Calculated properties

formula & space group & system & method & remark & E_vac − E_VBM [eV] \\
\hline
As2 Cd2 O7 & - & (110)-cut slab, film thickness ~11 Å & GGA-PBEsol & - & 7.3 \\
InAlAsSb & P3m1 & (11-20) surface, 6.5 Å film & LDA & - & 5.2 \\
Mg1 O3 Zn2(112̄0) slab & P3m1 & 9.8 Å thick film & PBE+D3(BJ) & - & 5.6 \\
ordered PtSe₀.₂₅S₁.₇₅ & - & neutral Se on the S site (site 3 of 3) in a sheet, 36 atoms per supercell & GGA-PBE & doubtful & 6.3 \\
ordered Ge₀.₅Si₀.₅O₂(010) slab & P2₁/c & 6.5 Å thick film & GGA-PBEsol & - & 8.5 \\
ordered Ge₀.₇₅Si₀.₂₅(112̄0) slab & R3m & 4.0 Å layer with hydrogen surface passivation & GGA-PBEsol & - & 4.9 \\
ordered Ga₀.₅Al₀.₅N(112̄0) slab & R3m & 6.3 Å thick film & HSE06@PBE & - & 6.6 \\
GaAs & - & (110) film, about 8 Å thick, with N for the outermost As & GGA-PBE & - & 4.9 \\
tetragonal BaO₂(001) slab & I4/mmm & 6.9 Å thick film & GGA-PBEsol & - & 4.4 \\
ordered Sn₀.₅Ge₀.₅Se₁.₂₅S₀.₇₅ & - & two-dimensional crystal & PBE+D3+SOC & doubtful & 6.0 \\
BaSnS2 & P21/c & (010) surface, 18.0 Å film & PBE+D3 & - & 3.6 \\
Na1 S2 Yb1(112̄0) slab & R3̄m & 7.8 Å thick film & LAK & 4f levels left out & 5.5 \\